Q: What does r2SCAN give for CaPtGe2Te6 [R-3m]?
A: The formation energy per atom is -0.4 eV per atom.

Q: What does r2SCAN give for Nb3V7O20 [P1]?
A: The formation energy per atom is -2.7 eV per atom.

Task: estimate the r2SCAN result for La2MgO2 [I4/mmm].
Answer: formation energy per atom -2.5 eV per atom

Q: What does r2SCAN give for LiCu5Pt6O12 [P2/m]?
A: The formation energy per atom is -0.7 eV per atom.

Task: estimate the r2SCAN result for Ba2LaIn4B4N4 [R3m].
Answer: formation energy per atom -1.0 eV per atom

Task: estimate the r2SCAN result for MnFe4Hg [P4/nmm].
Answer: formation energy per atom 0.1 eV per atom

Q: What does r2SCAN give for Cs3W2Si2N8 [Pmm2]?
A: The formation energy per atom is -0.7 eV per atom.

Task: estimate the r2SCAN+rVV10 result for Cs2Rb2PdTe2Cl2 [Cmmm].
Answer: formation energy per atom -1.6 eV per atom

Q: What does r2SCAN give for Ti4C3N [I4/mmm]?
A: The formation energy per atom is -1.3 eV per atom.

Q: What does r2SCANh give for Cd3Zn4Al4Se12 [P1]?
A: The formation energy per atom is -0.9 eV per atom.

Task: estimate the r2SCAN result for LiNb12C9S6 [P-31m].
Answer: formation energy per atom -0.9 eV per atom

Task: estimate the r2SCAN+rVV10 result for GaB2 [P6/mmm].
Answer: formation energy per atom 0.4 eV per atom